Crystal & Symmetry & Case & Theory & Remark & Segregation energy at the smaller site in the fault plane (negative = bound) [eV] \\
\hline
Ru & P63/mmc & Li on Ru's site at the coherent twin boundary on (10-11) & RPBE on r²SCAN geometries & not checked against measurements & -0.367 \\